DFT-r2SCAN gives NaAgGa2O4 (R-3m, No. 166) (1 + 1 superlattice) a strong optical absorption onset E_onset at 10 μm⁻¹ of 3.487 eV, an optical reflectance for 589 nm light of 15.57 %, a refractive index at 589 nm of 2.303, an extinction coefficient k at 589 nm of 0.043, a refractive index at 193 nm of 1.441 and an extinction coefficient k at 193 nm of 0.574. TPSS predicts that RuTi2 (I4/mmm, No. 139) (remark: doubtful: it includes the strain energy of another functional's geometry) has a formation energy of -0.5 eV/atom. PBEsol+DMFT gives AsCrF6 (R-3, No. 148) a max. long-lived d moment (PM state) of 2.951 μ_B and a maximum equal-time d-shell moment of 3.033 μ_B. DFT-PBEsol gives Ba2Sr2SbBr5 (Immm) (remark: doubtful: two programs disagree under PBEsol) a volume of 37 Å³/atom. PET-OMat-S (machine-learned potential) predicts that ordered HgSe0.5Te0.5 (I-42d, No. 122) (on the lattice of Cd2SeTe) (remark: without LO-TO splitting) has a maximum zone-center phonon frequency (no LO-TO splitting) of 157 cm-1. r2SCAN+SOC predicts that W3Zn2CdGa6 (Fmmm, No. 69) (remark: doubtful: it includes the strain energy of another functional's geometry) has a formation energy of 0.2 eV/atom. DFT-r2SCAN gives Na2Li2CaP2 (R-3m) (-0.8% uniaxial strain along [1-100]) a static dielectric constant κ of 14. DFT-r2SCAN gives Mg2ZnN2 (C2/m) a softest optical mode frequency at q = 0 (negative if unstable) of 107.5 cm-1, an average κ_L at room temperature of 8.631 W/(m K) and a lattice thermal conductivity (κ_xx + κ_yy + κ_zz)/3 at room temperature with one isotope per element of 8.875 W/(m K). evGW0@r2SCAN gives HBr phase III (Cmc21) (at 0.5 GPa) a calculated E_g^dir of 8.197 eV. DFT-PBEsol predicts that NaCl-type mercury(II) sulfide has a density of states within about 0.2 eV of the Fermi energy of 0.465 states/eV per atom and an average electron speed at the Fermi level of 5.873 10⁵ m/s. LAK predicts that CoAlSi (P21/m, No. 11) (at 6 GPa) has a calculated E_gap of 0.0 eV. LAK predicts that MnCu (P4/mmm, No. 123) (on the lattice of MnPd) has a calculated E_gap of 0.0 eV. DFT-r2SCAN predicts that Sc2Pd2Zn (C2/m, No. 12) has a density of states within about 0.4 eV of the Fermi energy of 0.650 states/eV per atom. DFT-r2SCAN gives δ-hafnium(III) nitride (+2.4% uniaxial strain along [111], other dimensions held) an average nearest-neighbour interatomic distance of 2.281 angstrom, a minimum first-shell distance around Hf of 2.281 angstrom and a maximum distance from Hf to its first-shell neighbors of 2.281 angstrom. DFT-PBEsol predicts that CdZn3SeTe3 (Pmm2) (remark: doubtful) has a static dielectric constant κ of 12. DFT-r2SCAN predicts that ZrRhAuZn (I-4m2) has an intraband plasma energy for polarisation parallel to the basal plane of 1.990 eV, a direction-averaged resistivity scaling figure of merit (ρ_0λ) of 59.57 10⁻¹⁶ Ω m² and a (ρλ)_ab of 63.15 10⁻¹⁶ Ω m².